DFT results

With HSE06, we obtain for ordered IrAsTe0.25Se0.75 (#146) a calculated energy gap of 1.91 eV.

With HSE06, we obtain for ScAgCr2O8 (I-4m2) (at 7.5 GPa) a calculated energy gap of 1.39 eV.